r²SCAN+rVV10 predicts that the etch step (*Si)(*SiH)2SiH + H2O2(g) → (*Si)(*SiH)SiH(OH) + *SiH(OH) (H2O2 breaking the Si-Si chain bond) on H-Si(110) surface with each top Si atom singly terminated (1.25 nm² slab model) has a change in the cell's outward dipole (after the step, with any gaseous product gone, from the surface before the step) of 0.01 e Å.
r²SCAN+rVV10 predicts that the etch step (*N)2Si(OH)2 + H2O(g) → (*N)Si(OH)3 + *NH (H2O breaking the Si-N back bond; once the site has reacted with 1 H2O; the site also has a dative bond to *NH2) on β-Si$_3$N$_4$(0001) with 6.0 × 10¹⁴ OH/cm² and 6.0 × 10¹⁴ NH/cm² (1.50 nm² slab model) (remark: includes the relief of any strain from the step before; other bonds change too; the surface is metastable, as it has a lower form) has a change in the cell's outward dipole (with the products adsorbed, from the surface before the step) of -0.18 e Å.